DFT results

Compound	Space group	Functional	Formation energy [eV per atom]
tetragonal GeSiC₂	I-42d	PBE+D3(BJ)	0.0